Simulation summary

Q: What does PBE give for Sn2GeC [P-4m2] (at 6 GPa)?
A: The atomic volume is 21.0 Å^3/atom.